{"formula": "AuInSe2", "sg": "R3m, #160", "case": "free-standing 2D crystal, 2 layers", "xc": "PBE+D3(BJ)", "mean nearest-neighbor separation [Å]": 2.581, "thickness excluding van der Waals radii [Å]": 10.54, "average spacing between adjacent layers [Å]": 6.834}
{"formula": "(11-20)-oriented PtCoOSe surface", "sg": "R3m, #160", "case": "4.7 Å film", "xc": "PBE", "mean nearest-neighbor separation [Å]": 2.020, "distance between the top and bottom atomic planes of the slab [Å]": 3.698, "minimum distance between any two atoms [Å]": 1.860}
{"formula": "iron (Fe)", "sg": "Fm-3m, #225", "case": "(001) surface, 13.6 Å film", "xc": "PBEsol", "remark": "doubtful", "mean nearest-neighbor separation [Å]": 2.358, "distance between the top and bottom atomic planes of the slab [Å]": 11.82, "minimum distance between any two atoms [Å]": 2.338}
{"formula": "(101)-oriented SrCo2As2 surface", "sg": "I4/mmm, #139", "case": "7.5 Å film", "xc": "PBE", "mean nearest-neighbor separation [Å]": 2.456, "distance between the top and bottom atomic planes of the slab [Å]": 6.365, "minimum distance between any two atoms [Å]": 2.243}